Calculated properties

* Al₃Ni₂ (space group P3̄m1, no. 164), Au in solid solution, chemical potentials bounded by the elemental phases or spontaneous vacancy formation, competing compounds not considered: r2SCAN (remark: this method missed its lab check; this route is in doubt) Q (V_Ni mechanism, equilibrium, Ni-rich, from the most stable site) 5.49 eV, equilibrium activation energy Q for diffusion via Al vacancies in the Ni-rich limit, measured from its lowest-energy site 2.98 eV, equilibrium activation energy Q for diffusion via Ni vacancies in the Al-rich limit, measured from its lowest-energy site 3.29 eV, Q (V_Al mechanism, equilibrium, Al-rich, from the most stable site) 6.11 eV